{"compound": "InGa2Al3N6", "space_group": "Cm, no. 8", "method": "PBE", "V/N [Å³/atom]": 11.8}